Compound & Space group & Functional & V/N [Å³ per atom] \\
\hline
rhombohedral PrNdW$_2$N$_6$ & R3, rhombohedral & r2SCANh & 13 \\
YbBe8As2P4 & Immm & DFT (r2SCAN) & 14 \\